First-principles data

ilmenite NiTiO₃
functional: HISS
remark: not the ground state
calculated bandgap: 4.96 eV

cubic FeZrF₆, substitutional oxygen on the fluorine site (O_F), 4.17% O-doped
functional: HSE06
density of states within about 0.4 eV of the Fermi energy: 0.009 states/eV per atom
total spin moment ms of the cell: 17 μ_B
maximum local spin moment: 4.123 μ_B

In₂Sb₂Se₃Te₃ in C2/m
functional: HSE06+D3(BJ)
calculated bandgap: 0.00 eV

TiIrCoAl(1 1 0) surface in P4mm, 4.3-Å-thick slab
functional: r²SCAN
specific surface energy: 1.97 J m⁻²

Ta₃W(0001) surface in R3̄m, 5.6-Å-thick slab
functional: PBEsol
density of states within about 0.2 eV of the Fermi energy: 1.008 states/eV per atom

HfZr₂TaSe₈ in C2/m, neutral selenium monovacancy (V_Se) (site 1 of 4), 24-atom cell, μi = μi(pure element)
functional: BEEF-vdW
remark: doubtful: it includes the strain energy of another functional's geometry
E_f: 3.45 eV

RuCuAl₂ in Fm3̄m
functional: PBEsol
remark: without LO-TO splitting
highest-frequency Γ mode without LO–TO splitting: 325 1/cm

TlIn₄I₅ in Immm, neutral indium monovacancy (V_In) (site 2 of 2), 30-atom cell, μi = μi(pure element)
functional: r²SCAN
E_f: 0.71 eV

Hf₂ZrRu₃Ge₂Si in Amm2
functional: HSE06
remark: doubtful: the cell and its end members may not have kept one structure
formation energy referenced to the P6̄2m phases of Hf₃Ru₃Ge₂Si and Zr₃Ru₃Ge₂Si: -0.186 meV atom⁻¹

BeHgS₂ in I4̄2d
functional: WC
electron band mass: 0.20 m_e

ScPd₂AgGa₂ in P3̄m1
functional: r²SCAN
cell parameter a: 4.399 Å
unit cell dimension c: 5.857 Å

Zr4Zn2S in C2/m
functional: PBEsol
calculated bandgap: 0.00 eV

MgHfZn(1 0 0) surface in P4/nmm, 8.0-Å-thick slab
functional: r2SCAN+SOC
calculated bandgap: 0.00 eV

Sn₄GeSe₁₀ in P3̄m1, substitutional lead on the tin site (Pb_Sn) (site 2 of 2), substitution level 1/12
functional: r2SCAN+rVV10
calculated widest gap in the density of states around EF: 0.320 eV
calculated E_gap (HOMO-LUMO): 0.320 eV

Y₂PtAs₂, slab cut parallel to the (112̄0) plane, roughly 8 angstroms thick, using the ordered phase's crystallographic axes, outermost platinum atoms replaced by nickel
functional: HSE06
calculated bandgap: 0.37 eV

Cd₂Zn₂S₃Te in P3m1, substitutional phosphorus on the tellurium site (P_Te) (next to 1 Cd and 3 Zn), substitution level 1/6
functional: r²SCAN
substitution energy: 0.73 eV

Sc₄FeRh₃ in I4/mmm
functional: MS-B86bl
density of states within about 0.4 eV of the Fermi energy: 0.406 states/eV per atom

NbW₃Se₅Te₃ in P1, substitutional chlorine on the selenium site (Cl_Se) (site 5 of 5), substitution level 1/10
functional: HSE06
density of states within about 0.4 eV of the Fermi energy: 0.269 states/eV per atom

ZrAuCu in P-6m2
functional: EAM (force field)
remark: without LO-TO splitting
highest-frequency Γ mode without LO–TO splitting: 167 1/cm

Hf4TiN5 in I4/m, (110) surface, 14.9 Å film
functional: HSE06
work function φ: 2.61 eV

Al4B3P3As4 in R3m, neutral As vacancy (site 3 of 4), 56-atom cell
functional: HSE06
total spin moment ms of the cell: 1 μ_B
maximum local spin moment: 0.084 μ_B

RaFAt(1 0 1) surface in P4/nmm, 8.3-Å-thick slab
functional: HISS
IP: 4.86 eV

Ta₂TeSe₂ in Pm
functional: SOGGA
density of states within about 0.4 eV of the Fermi energy: 0.403 states/eV per atom

ZrSnS₃Se in Pmn2₁, substitutional indium on the tin site (In_Sn), substitution level 1/4
functional: HSE06+D3(BJ)
remark: doubtful: it includes the strain energy of another functional's geometry
substitution energy: 0.71 eV